Calculated properties

DFT-HSE06 run on ilmenite NiO3Ti (R-3, rhombohedral), substitutional Ba impurity at the Ti site, site fraction 1/8 (remark: not the ground state; doubtful) finished: computed largest gap near E_F = 1.686 eV
MACE-MPA-0 (machine-learned potential) run on Be2CaP2 (P-3m1, trigonal) finished: E_f = -0.75 eV per atom
PET-MAD-S 1.6 (machine-learned potential) run on Cd4ZnSTe4 (Imm2), (100) surface, 8.9 Å film (remark: doubtful: the cells may differ in a second way, such as a distortion that only some of them made, so their differences needn't come from the stated change) finished: γ_surf = 0.29 J m⁻²
SCAN run on MgO3Sn2 (C2/m, monoclinic) finished: median ħω of optical transitions = 5.035 eV
MS-PBEl run on Nb2Pd9Sb (P4/mmm, tetragonal), neutral Pd-site vacancy (site 2 of 4), pure-element reservoirs, 24-atom supercell (remark: doubtful: it includes the strain energy of another functional's geometry) finished: ΔE_f = 2.43 eV
DFT-HSE06 run on NiTi2Zn5 (100) (I4/mmm, tetragonal), 7.7 Å slab (remark: doubtful: it includes the strain energy of another functional's geometry) finished: γ_surf = 1.31 J m⁻²
DFT-r2SCAN run on Ni4O8Sr (R-3m, rhombohedral), substitutional Ge impurity at the O site (site 2 of 2), site fraction 1/16 (remark: doubtful: the moment doesn't fit the electron count, so bands are partly filled on this k-mesh) finished: net spin magnetic moment per cell = 5.339 Bohr magnetons, maximum site-projected spin moment = 1.294 Bohr magnetons
HLE16 run on Al5N6Sc (10-10) (P31m, trigonal), 9.6 Å slab finished: electron affinity χ = 3.01 eV
DFT-PBEsol run on chalcopyrite CuInS2 (I-42d, tetragonal), substitutional Fe impurity at the In site, site fraction 1/8 (remark: doubtful: the moment doesn't fit the electron count, so bands are partly filled on this k-mesh) finished: computed occupied-unoccupied gap = 0.000 eV
DFT-HSE06 run on B4MoV2 (Immm, orthorhombic) finished: average DOS within approximately ±0.2 eV of the Fermi level = 0.299 states/eV per atom
DFT-PBEsol run on BiInSe3 (010) (Pnma, orthorhombic), 6.1 Å slab finished: VBM depth below vacuum = 5.43 eV
DFT-HSE06 run on CsH3Li2O3 (P2_1/m, monoclinic) finished: computed largest gap near E_F = 5.923 eV, computed occupied-unoccupied gap = 5.923 eV
r²SCAN+D3(BJ) run on Sn4PtS10 (C2/m), sheet, 2 layers (remark: doubtful) finished: electron effective mass m* = 0.53 m_e
DFT (LDA) run on Bi3SbSc2Te9 (P1, triclinic), neutral antisite Sb on the Bi sublattice (site 3 of 3), pure-element reservoirs, 30-atom supercell (remark: doubtful: it includes the strain energy of another functional's geometry) finished: ΔE_f = 0.25 eV
DFT-PBEsol run on CuPSe (001) (Pnma, orthorhombic), 8.0 Å slab finished: γ_surf = 1.13 J m⁻²
optB88-vdW run on ordered W0.5Mo0.5Se1.5Te0.5 (P-3m1, trigonal), substitutional P impurity at the Se site (site 1 of 3), site fraction 1/24 finished: computed occupied-unoccupied gap = 0.000 eV